formula; symmetry; system; functional; remark; result; experiment
BaPbZrNbO6; P4mm; at 5 GPa; DFT (r2SCAN); -; electronic density of states near the Fermi level (within about 0.2 eV) 0.257 states/eV per atom; -
B1 Ga1 Sb2; R3m, #160; -; PBE+D3; doubtful; electronic density of states near the Fermi level (within about 0.2 eV) 0.043 states/eV per atom; -
C1 Nb1 Si1 Ta1; R3m, #160; at a pressure of 10 GPa; DFT (PBEsol); -; "electronic density of states near the Fermi level (within about 0.2 eV) 0.656 states/eV per atom; ⟨v_F⟩ 5.169 10⁵ m/s"; -
L12 FeNi3; -; -; DFT (r2SCAN); -; "electronic density of states near the Fermi level (within about 0.2 eV) 0.599 states/eV per atom; ⟨v_F⟩ 3.807 10⁵ m/s; spin polarization near the Fermi level -56.47 %; max. atomic spin moment m_s 3.168 Bohr magnetons"; ordered moment 2.99 μB (Cu3Au type, for Fe, ordered state)
Mo1 Pt1 S4; -; 2D sheet; revPBE; -; electronic density of states near the Fermi level (within about 0.2 eV) 0.732 states/eV per atom; -
Sn4SiGe3; P3m1; +3.6% shear strain between [0001] and [11-20]; DFT (PBE); -; "electronic density of states near the Fermi level (within about 0.2 eV) 0.040 states/eV per atom; E(ε) − E(0) 3.110 meV per atom; tangential stress 0.940 GPa"; -
Cr1 Mo1 N2; P3m1, #156; -; PW91; doubtful; electronic density of states near the Fermi level (within about 0.2 eV) 0.569 states/eV per atom; -
Au5 Ba1; P6/mmm, #191; -; rSCAN; doubtful: the k-mesh, or the interpolation on it, may be too coarse; electronic density of states near the Fermi level (within about 0.2 eV) 0.462 states/eV per atom; -
Cu2Mn2AsSb; P4mm; +2.4% uniaxial strain along [001]; DFT (PBEsol); not the ground state; "electronic density of states near the Fermi level (within about 0.2 eV) 0.615 states/eV per atom; spin polarization near the Fermi level -34.18 %; max. atomic spin moment m_s 3.488 Bohr magnetons; E(ε) − E(0) 2.151 meV per atom; axial stress under uniaxial loading (tensile positive) 1.587 GPa"; -
Hf1 O4 W1; Cmmm, #65; -3% axial strain along [001] at fixed cross-section; DFT (r2SCAN); -; "electronic density of states near the Fermi level (within about 0.2 eV) 0.616 states/eV per atom; E(ε) − E(0) 12.28 meV per atom; axial stress under uniaxial loading (tensile positive) -11.44 GPa"; -
Co2 Hf1 Si1; P4/mmm, #123; uniaxial [110] strain of +1%; DFT (PBE); -; electronic density of states near the Fermi level (within about 0.2 eV) 0.709 states/eV per atom; -
Ga1 Ge2 Sb1 Te5; P3m1, #156; -; DFT (PBE); -; electronic density of states near the Fermi level (within about 0.2 eV) 0.288 states/eV per atom; -